Within DFT (PBEsol), orthorhombic SrMn2N3 (space group Cmcm) is found to have a theoretical E_gap of 0.00 eV.
Within r2SCAN meta-GGA, beta-uranium disilicide (space group P6/mmm) ((10-10) biaxial strain, ε = +3%) is found to have a theoretical E_gap of 0.00 eV.
tetragonal Zr3Au2 (space group I4/mmm) was studied in HISS+SOC, where its theoretical E_gap equals 0.00 eV.
tetragonal CuPN2 (space group I-42d) (+1.6% biaxial strain in (100), no Poisson relaxation) was studied in DD-PBE0, where its theoretical E_gap equals 3.25 eV.
Within HSE06 hybrid DFT, monoclinic lutetium dicarbide (space group C2/c) (at the lattice parameters of GdC2) is found to have a theoretical E_gap of 0.00 eV. In experiments on unstrained LuC2 (I4/mmm), the band gap is 0 eV (a metal, no gap).
orthorhombic GeIF3 (space group Cmc2_1) (at 3 GPa) was studied in optB88-vdW, where its theoretical E_gap equals 2.31 eV.
Within DFT-LDA, hexagonal BaHOBr (space group P6_3mc) is found to have a theoretical E_gap of 4.19 eV.
orthorhombic SnPSe (space group Pnna) was studied in HSE06 hybrid DFT, where its theoretical E_gap equals 1.91 eV.